With r2SCAN, we obtain for ScMnCo2 (space group Fm-3m) a net magnetization of 1.1 μB per atom.
Calculations on CsCN3 (space group P-1) with HSE06 yield an E_f of -0.1 eV atom⁻¹.